DFT results

Compound & Space group & Method & Remark & Result \\
\hline
ScRh₃ (100)/cubic zinc sulfide (100) interface, lattice match 2 & - & r2SCAN+rVV10 & this method failed a lab check: work of separation & interfacial work of separation 2.85 J/m^2 \\
Zn0.5Cd0.5Se/ZnSe0.5Te0.5 on InP(001) & - & HSE06 + SOC & - & band offset CBM(ZnSe₀.₅Te₀.₅) − CBM(Zn₀.₅Cd₀.₅Se) 0.730 eV; band offset VBM(Zn₀.₅Cd₀.₅Se) − VBM(ZnSe₀.₅Te₀.₅) -0.543 eV; calculated band gap Eg of Zn₀.₅Cd₀.₅Se 1.75 eV; calculated band gap Eg of ZnSe₀.₅Te₀.₅ 1.94 eV \\
Cr on AlGaAs2(110) & - & r2SCAN with HSE06 band edges & this method failed a lab check: a barrier's change between two contacts on one III–V crystal; this method failed a lab check: a barrier's change between two nitrides or other such compounds on Si or Ge & n-type Schottky barrier height 0.547 eV; p-type Schottky barrier height 1.19 eV \\
tantalum diboride (101̄2)/zinc fluoride (100) interface & - & r2SCAN+rVV10 with HSE06 band edges & this method failed a lab check: a barrier's change between two metals on one substrate & n-type Schottky barrier height 0.962 eV; p-type Schottky barrier height 5.19 eV \\
Y₈CN₃ & R3̄m, rhombohedral & r2SCAN+rVV10 & - & volume per atom 21 A^3/atom \\
HfSSe on PtTe2 & - & HSE06 with r2SCAN's spin-orbit shift & unreliable, as it has next to no gap & calculated band gap Eg of PtTe₂ 0.646 eV; calculated band gap Eg of HfSSe 1.41 eV \\
CoSi on ZnS(001) & - & DFT-r2SCAN & - & energy per unit interface area 1.97 J/m^2 \\
aluminum (111)/magnesium orthosilicate (010) interface & - & r2SCAN+rVV10 & this method failed a lab check: work of separation & interfacial work of separation 1.13 J/m^2 \\
tin disulfide (0001) on top of scandium chloride (0001) & - & r2SCAN+rVV10 with HSE06 band edges & - & band offset VBM(SnS₂) − VBM(ScCl₃) 1.61 eV; band offset CBM(SnS₂) − CBM(ScCl₃) -1.26 eV \\
gallium arsenide (100)/iron diphosphide (101) interface & - & r2SCAN+rVV10 & - & interfacial work of separation 2.16 J/m^2; shortest interatomic distance across the interface 2.33 Å; interface dipole Δ 0.642 eV \\
cubic ZrAl₃ & - & DFT-r2SCAN & - & bulk modulus K 111 GPa \\
Fm-3m LiF(100) on Pca21 Bi2MoO6(110) & - & r2SCAN+rVV10 & - & interfacial work of separation 0.349 J/m^2; shortest interatomic distance across the interface 2.02 Å; interface dipole Δ -0.409 eV \\